DFT results

AgReO$_{4}$ (space group Cmcm, No. 63), element: O; r2SCAN, with a core hole; average O 1s core-electron binding energy (CEBE) in the core-hole approach 529.90 eV; span of 1s XPS binding energies over all oxygen sites 0.11 eV
K$_{3}$CuW$_{2}$O$_{8}$ (space group P$\bar{1}$, No. 2), element: O; r2SCAN, with a core hole; average O 1s core-electron binding energy (CEBE) in the core-hole approach 530.46 eV; span of 1s XPS binding energies over all oxygen sites 0.79 eV
Sr$_{10}$V$_{6}$O$_{25}$ (space group P$\bar{6}$, No. 174), element: O; r2SCAN, with a core hole; average O 1s core-electron binding energy (CEBE) in the core-hole approach 529.30 eV; span of 1s XPS binding energies over all oxygen sites 3.19 eV
La$_{2}$O$_{2}$(CO$_{3}$) (space group Cmcm, No. 63), element: O; r2SCAN, with a core hole; average O 1s core-electron binding energy (CEBE) in the core-hole approach 528.85 eV; span of 1s XPS binding energies over all oxygen sites 2.62 eV